Within r2SCAN+rVV10, Ba2AgAuBi2 in P-6m2 is found to have a principal EFG component Vzz at the Au site of 32.5 ×10²¹ V/m², a gold electric field gradient (EFG) asymmetry parameter of 0.00, a magnitude of CQ(Au) of 430 MHz and a highest nuclear quadrupole resonance frequency of gold of 215 MHz. Within r²SCAN, Ti6PtTe2 in P-62m is found to have a principal EFG component Vzz at the Pt site of 21.1 ×10²¹ V/m², a platinum electric field gradient (EFG) asymmetry parameter of 0.00 and a principal EFG component Vzz at the Te site of -2.05 ×10²¹ V/m². Within r²SCAN, Ti5AuN4 in R-3m is found to have a principal EFG component Vzz at the Au site of -25.3 ×10²¹ V/m², a gold electric field gradient (EFG) asymmetry parameter of 0.00, a magnitude of CQ(Au) of 335 MHz and a highest nuclear quadrupole resonance frequency of gold of 168 MHz. WPd2Pt in P4mm was studied in r²SCAN, where its principal EFG component Vzz at the W site equals 4.79 ×10²¹ V/m², its principal EFG component Vzz at the Pt site equals -2.13 ×10²¹ V/m² and its platinum electric field gradient (EFG) asymmetry parameter equals 0.00. Within r²SCAN, AuCa2 in C2/m is found to have a principal EFG component Vzz at the Au site of 9.96 ×10²¹ V/m², a gold electric field gradient (EFG) asymmetry parameter of 0.57, a magnitude of CQ(Au) of 132 MHz and a highest nuclear quadrupole resonance frequency of gold of 69.4 MHz. AuPt2Sr4 in R-3m was studied in r²SCAN, where its principal EFG component Vzz at the Pt site equals -2.71 ×10²¹ V/m², its platinum electric field gradient (EFG) asymmetry parameter equals 0.00, its principal EFG component Vzz at the Au site equals -2.19 ×10²¹ V/m², its gold electric field gradient (EFG) asymmetry parameter equals 0.00, its magnitude of CQ(Au) equals 28.9 MHz and its highest nuclear quadrupole resonance frequency of gold equals 14.5 MHz. AuPdRhY in Pmmm was studied in r²SCAN, where its principal EFG component Vzz at the Au site equals -15.1 ×10²¹ V/m², its gold electric field gradient (EFG) asymmetry parameter equals 0.46, its magnitude of CQ(Au) equals 199 MHz and its highest nuclear quadrupole resonance frequency of gold equals 103 MHz. Zr4RuIr3 in I4/mmm was studied in r²SCAN, where its principal EFG component Vzz at the Ru site equals 1.14 ×10²¹ V/m². Ba6Ag2Ga in Fmmm was studied in r2SCAN+rVV10, where its principal EFG component Vzz at the Ag site equals 0.45 ×10²¹ V/m², its silver electric field gradient (EFG) asymmetry parameter equals 0.95, its principal EFG component Vzz at the Ga site equals -0.83 ×10²¹ V/m², its gallium electric field gradient (EFG) asymmetry parameter equals 0.61, its magnitude of CQ(Ga) equals 3.44 MHz and its highest nuclear quadrupole resonance frequency of gallium equals 1.82 MHz. Within r²SCAN, Au2Co3La8 in C2/m is found to have a principal EFG component Vzz at the Au site of 7.16 ×10²¹ V/m², a gold electric field gradient (EFG) asymmetry parameter of 0.41, a magnitude of CQ(Au) of 94.7 MHz and a highest nuclear quadrupole resonance frequency of gold of 48.6 MHz. Within r2SCAN+rVV10, IrY7Se5 in Cmc21 is found to have a principal EFG component Vzz at the Ir site of -27.2 ×10²¹ V/m², an iridium electric field gradient (EFG) asymmetry parameter of 0.39, a magnitude of CQ(Ir) of 537 MHz and a highest nuclear quadrupole resonance frequency of iridium of 275 MHz. Within r²SCAN, IrRh2ZrB in P4/mmm is found to have a principal EFG component Vzz at the Ir site of -18.1 ×10²¹ V/m², an iridium electric field gradient (EFG) asymmetry parameter of 0.00, a magnitude of CQ(Ir) of 358 MHz, a highest nuclear quadrupole resonance frequency of iridium of 179 MHz and a principal EFG component Vzz at the B site of -0.28 ×10²¹ V/m². Within r²SCAN, CaMg2Au2Al2 in R-3m is found to have a principal EFG component Vzz at the Au site of 18.2 ×10²¹ V/m², a gold electric field gradient (EFG) asymmetry parameter of 0.00, a magnitude of CQ(Au) of 241 MHz and a highest nuclear quadrupole resonance frequency of gold of 121 MHz. Within r²SCAN, IrNiFe6 in P4/mmm is found to have a principal EFG component Vzz at the Ir site of -2.58 ×10²¹ V/m² and an iridium electric field gradient (EFG) asymmetry parameter of 0.00. Sr2AgAu in Pmc21 was studied in r²SCAN, where its principal EFG component Vzz at the Au site equals 13.2 ×10²¹ V/m², its gold electric field gradient (EFG) asymmetry parameter equals 0.58, its magnitude of CQ(Au) equals 174 MHz and its highest nuclear quadrupole resonance frequency of gold equals 91.9 MHz. Within r2SCAN+rVV10, TlHg2Br5 in Cmcm is found to have a principal EFG component Vzz at the Hg site of -35.2 ×10²¹ V/m², a mercury electric field gradient (EFG) asymmetry parameter of 0.29, a magnitude of CQ(Hg) of 330 MHz and a highest nuclear quadrupole resonance frequency of mercury of 167 MHz. FeCo2Ir in P4/mmm was studied in r²SCAN, where its principal EFG component Vzz at the Ir site equals 2.97 ×10²¹ V/m², its iridium electric field gradient (EFG) asymmetry parameter equals 0.00, its magnitude of CQ(Ir) equals 58.7 MHz and its highest nuclear quadrupole resonance frequency of iridium equals 29.3 MHz. Sn6Au3Sr2 in P-62m was studied in r²SCAN, where its principal EFG component Vzz at the Au site equals -6.19 ×10²¹ V/m² and its gold electric field gradient (EFG) asymmetry parameter equals 0.62. Within r²SCAN, Al4PtAcSi2 in P4/mmm is found to have a principal EFG component Vzz at the Si site of 1.07 ×10²¹ V/m². Within r²SCAN, Pt2W in I4/mmm is found to have a principal EFG component Vzz at the W site of 2.90 ×10²¹ V/m², a principal EFG component Vzz at the Pt site of 2.64 ×10²¹ V/m² and a platinum electric field gradient (EFG) asymmetry parameter of 0.00. IrSc3O in Cmcm was studied in r²SCAN, where its principal EFG component Vzz at the Ir site equals 19.9 ×10²¹ V/m², its iridium electric field gradient (EFG) asymmetry parameter equals 0.59, its magnitude of CQ(Ir) equals 392 MHz and its highest nuclear quadrupole resonance frequency of iridium equals 207 MHz. MgPtAl3 in P21/m was studied in r²SCAN, where its principal EFG component Vzz at the Pt site equals -15.8 ×10²¹ V/m² and its platinum electric field gradient (EFG) asymmetry parameter equals 0.25. Within r²SCAN, Mg6PtAu12 in R-3 is found to have a principal EFG component Vzz at the Pt site of -15.9 ×10²¹ V/m² and a platinum electric field gradient (EFG) asymmetry parameter of 0.00. Within r²SCAN, Ir2MgSi in P4/mmm is found to have a principal EFG component Vzz at the Ir site of 8.48 ×10²¹ V/m², an iridium electric field gradient (EFG) asymmetry parameter of 0.00, a magnitude of CQ(Ir) of 167 MHz, a highest nuclear quadrupole resonance frequency of iridium of 83.7 MHz and a principal EFG component Vzz at the Si site of -1.48 ×10²¹ V/m². Within r²SCAN, AuPt2Ba in R-3m is found to have a principal EFG component Vzz at the Au site of 38.6 ×10²¹ V/m², a gold electric field gradient (EFG) asymmetry parameter of 0.00, a magnitude of CQ(Au) of 510 MHz and a highest nuclear quadrupole resonance frequency of gold of 255 MHz. IrMgB in P6222 was studied in r²SCAN, where its principal EFG component Vzz at the Ir site equals 29.3 ×10²¹ V/m², its iridium electric field gradient (EFG) asymmetry parameter equals 0.05, its magnitude of CQ(Ir) equals 577 MHz and its highest nuclear quadrupole resonance frequency of iridium equals 289 MHz. Ag2PtY3 in P-3m1 was studied in r²SCAN, where its principal EFG component Vzz at the Pt site equals -2.10 ×10²¹ V/m², its platinum electric field gradient (EFG) asymmetry parameter equals 0.00 and its principal EFG component Vzz at the Ag site equals 0.03 ×10²¹ V/m². Within r²SCAN, Pt2Pd2Ni in I4/mmm is found to have a principal EFG component Vzz at the Pt site of 2.36 ×10²¹ V/m² and a platinum electric field gradient (EFG) asymmetry parameter of 0.00. Pt2La7Te2 in Imm2 was studied in r²SCAN, where its principal EFG component Vzz at the Pt site equals 27.5 ×10²¹ V/m² and its platinum electric field gradient (EFG) asymmetry parameter equals 0.43. Within r²SCAN, Ba2Au5Ge2 in P4/mmm is found to have a principal EFG component Vzz at the Ge site of 1.28 ×10²¹ V/m², a magnitude of CQ(Ge) of 6.04 MHz and a highest nuclear quadrupole resonance frequency of germanium of 1.01 MHz. Within r²SCAN, Ga3Ir2Sr2 in C2/m is found to have a principal EFG component Vzz at the Ir site of -27.5 ×10²¹ V/m² and an iridium electric field gradient (EFG) asymmetry parameter of 0.69. Within r²SCAN, PtV12Si3 in Pmmm is found to have a principal EFG component Vzz at the Pt site of -7.35 ×10²¹ V/m² and a platinum electric field gradient (EFG) asymmetry parameter of 0.21.